InGa₃Te₂S₂ [P3m1], shear strain of +3.38% between the [11̄00] and [112̄0] directions by r2SCAN+D3(BJ) → lowest Γ-point phonon frequency excluding acoustic modes (imaginary reported as negative) 18.96 cm⁻¹
rock-salt NbC [Fm-3m], +1% biaxial strain in the (110) plane by DFT (r2SCAN) → density 7.637 g/cc, avg. NN distance rNN 2.245 Å, minimum first-shell coordination distance d_min of C 2.245 Å, longest center-to-vertex distance in the C coordination polyhedron 2.263 Å, perpendicular strain ε⊥ along the (110) normal -0.634 %; vs experiment: unstrained NbC (NaCl type, Fm-3m): density = 7.785 g/cm³ (theoretical density)
Na₂AgAsTe₄ [I4̄] by DFT (PBEsol) (remark: without LO-TO splitting) → highest-frequency Γ mode without LO–TO splitting 214 cm⁻¹
In₃AlP₃Sb [R3m] by DFT (LDA) → V/N 25.6 Å^3/atom
AuIn₃Sb₂Te₂ [P4̄m2] by DFT (PBEsol) → E_form -0.11 eV atom⁻¹
NaScBi₂O₆ [R3], (0001)-plane biaxial strain: -1.5% by r2SCAN+D3(BJ) (remark: doubtful) → low-frequency dielectric constant 20.4
Hg₃Se₂Te [P3m1] by hybrid DFT (HSE06) → calculated Eg 0.00 eV
3R-WS2 [R3m], +1.5% shear strain between [1-100] and [11-20] by GFN1-xTB (tight binding) → elastic strain energy 1.000 meV atom⁻¹, τ_shear 1.258 GPa
Pb2HgS3 [Cmcm] by DFT (r2SCAN) (remark: doubtful: the gap is so narrow that the bands may be inverted) → average electron effective mass 0.97 mₑ
AgCu2AuSn2 [I4mm] by hybrid DFT (HSE06) → bulk modulus B0 85 GPa
Cs₂SICl₃Br₂ [Fmm2] by DD-r2SCANH → calculated Eg 3.02 eV
TaVC [Cm] by DFT (r2SCAN) → dimensionless electron–phonon coupling λel-ph 0.309, electronic MFP λe (T = 300 K) 5.138 nm
ZrTa₃Ge₄Te₄ [I4mm] by rVV10 → bulk modulus B0 51 GPa
BaSeI [Immm] by TASK (remark: doubtful) → directionally averaged hole effective mass (harmonic mean) 4.220 mₑ
Cu₇Si [Fm3̄m] by DFT (r2SCAN) → lattice parameter along the a axis 7.168 Å, density 8.528 g/cc, avg. NN distance rNN 2.534 Å, minimum first-shell coordination distance d_min of Si 2.534 Å, longest center-to-vertex distance in the Si coordination polyhedron 2.534 Å
BiSF [P3m1] by HSE06+D3 (remark: doubtful: it relaxed to a cell whose proportions differ from the given one's by over 8%; without LO-TO splitting) → highest-frequency Γ mode without LO–TO splitting 285 cm⁻¹